{"formula": "(100) Nb6WRh surface", "sg": "I4/mmm, #139", "case": "slab thickness = 4.6 Å", "xc": "DFT (r2SCAN)", "work function [eV]": 4.33}
{"formula": "(110) VCrIrSi surface", "sg": "F-43m, #216", "case": "slab thickness = 6.2 Å", "xc": "DFT (r2SCAN)", "remark": "doubtful", "work function [eV]": 4.79}
{"formula": "(101) CaPt2GaSn surface", "sg": "P4/nmm, #129", "case": "slab thickness = 7.9 Å", "xc": "v2-sregTM", "work function [eV]": 3.43}
{"formula": "(010) BaPt2AsSb surface", "sg": "P2_1/m, #11", "case": "slab thickness = 6.9 Å", "xc": "hybrid DFT (HSE06)", "remark": "doubtful: the cell's symmetry or starting geometry may have kept it from a lower structure", "work function [eV]": 3.64}
{"formula": "Nb2V2CN3", "sg": "P3m1", "case": "(11-20) surface, 4.3 Å film", "xc": "DFT (PBEsol)", "work function [eV]": 3.96}
{"formula": "(010) MnCoGe surface", "sg": "Pnma, #62", "case": "slab thickness = 3.7 Å", "xc": "hybrid DFT (HSE06)", "work function [eV]": 4.03}
{"formula": "NiCuZnAl", "sg": "P4mm", "case": "(110) surface, 6.1 Å film", "xc": "r2SCAN-L", "work function [eV]": 4.67}
{"formula": "(11-20) W2Al surface", "sg": "P-3m1, #164", "case": "slab thickness = 11.1 Å", "xc": "hybrid DFT (HSE06)", "work function [eV]": 5.00}
{"formula": "(10-10) Pd2NiSb6 surface", "sg": "P-31m, #162", "case": "slab thickness = 22.9 Å", "xc": "BEEF-vdW", "work function [eV]": 4.79}
{"formula": "CoSeBr", "sg": "Pmmn, #59", "case": "isolated sheet, thickness of 2 layers", "xc": "TASK", "work function [eV]": 6.03}
{"formula": "(001) PtPd2Cu surface", "sg": "Cmcm, #63", "case": "slab thickness = 3.8 Å", "xc": "DFT (r2SCAN)", "work function [eV]": 5.20}
{"formula": "(110) CaMgYZn surface", "sg": "P4mm, #99", "case": "slab thickness = 10.1 Å", "xc": "r2SCAN+SOC", "work function [eV]": 3.16}
{"formula": "(110) Fe5O8 surface", "sg": "C2/m, #12", "case": "slab thickness = 4.8 Å", "xc": "DFT (PBEsol)", "remark": "doubtful", "work function [eV]": 5.71}
{"formula": "(100) SrMg4Ga2 surface", "sg": "Cmmm, #65", "case": "slab thickness = 11.3 Å", "xc": "r2SCAN+SOC", "work function [eV]": 3.73}
{"formula": "Co2CuAl3", "sg": "P4/mmm", "case": "(101) surface, 5.4 Å film", "xc": "PBEsol+SOC", "work function [eV]": 4.26}
{"formula": "SrCa2Zn2", "sg": "Cmmm", "case": "(100) surface, 6.6 Å film", "xc": "PBEsol+D3(BJ)", "work function [eV]": 2.74}
{"formula": "(11-20) Mg4RhAu2Ag surface", "sg": "R-3m, #166", "case": "slab thickness = 11.3 Å", "xc": "DFT (r2SCAN)", "work function [eV]": 4.14}
{"formula": "(001) NbVSi surface", "sg": "Pnma, #62", "case": "slab thickness = 15.7 Å", "xc": "N12", "work function [eV]": 3.91}
{"formula": "SrPt2ZnGe", "case": "(100) film, about 9 Å thick (on the ordered crystal's own axes), with Pd for the outermost Pt", "xc": "DFT (PBEsol)", "work function [eV]": 3.75}
{"formula": "(10-10) Ti3Co2Ga3 surface", "sg": "P-62m, #189", "case": "slab thickness = 11.4 Å", "xc": "DFT (r2SCAN)", "work function [eV]": 4.09}
{"formula": "(10-10) Ni2Si surface", "sg": "P-62m, #189", "case": "slab thickness = 11.1 Å", "xc": "hybrid DFT (HSE06)", "work function [eV]": 4.94, "lab value": "Ni2Si (Pnma): work function = 4.9 eV"}
{"formula": "(100) Sc5Al3 surface", "sg": "I4/mmm, #139", "case": "slab thickness = 6.5 Å", "xc": "DFT (PBEsol)", "work function [eV]": 3.46}
{"formula": "(100) Rh8In surface", "sg": "I4/mmm, #139", "case": "slab thickness = 8.1 Å", "xc": "DFT (LDA)", "work function [eV]": 4.57}
{"formula": "(010) Co4PdNi surface", "sg": "Amm2, #38", "case": "slab thickness = 3.8 Å", "xc": "DFT (r2SCAN)", "work function [eV]": 4.43}